Calculated properties

DFT (PBEsol) predicts that ScTeSe (Cmcm) has an electronic DOS in a window of about ±0.2 eV centered on the Fermi energy of 0.332 states/eV per atom. rVV10 predicts that an isolated sheet of TiVSn2S8 (P2/m) (number of layers: 1) has a cleavage energy of 0.40 J m⁻². DFT (r2SCAN) gives Ir6Rh6Ti3Al (Fmm2) a cell volume per atom of 14.1 Å3/atom. DFT (r2SCAN) predicts that a neutral Zr vacancy in ZrInAl2 (I-4m2) (36-atom cell) has an average outward breathing displacement of the defect's nearest neighbours of -0.057 angstrom and a largest displacement magnitude among host-lattice atoms of 0.170 angstrom. HISS gives neutral B in an interstitial position (B_i) in Y6Zn5Sn (Immm) (24-atom supercell) an electronic DOS in a window of about ±0.4 eV centered on the Fermi energy of 0.488 states/eV per atom. hybrid DFT (HSE06) predicts that a neutral S vacancy defect (VS) in In6Se3S2 (C2/m) (33-atom host supercell, chemical potentials taken from the elemental phases) (remark: doubtful: it includes the strain energy of another functional's geometry) has an E_f of 1.53 eV. WC predicts that neutral antisite Au on the In sublattice (AuIn) in InAu2Sb (P-6m2) (32-atom host supercell, chemical potentials taken from the elemental phases) (remark: doubtful: it includes the strain energy of another functional's geometry) has an E_f of 0.98 eV. HSE06+D3(BJ) predicts that Te replacing S (TeS) (site 1 of 4) in ordered Ga0.625Al0.375Se0.5S0.5 (P3m1) (site fraction 1/12) (remark: doubtful: it includes the strain energy of another functional's geometry) has a substitution energy of 1.40 eV.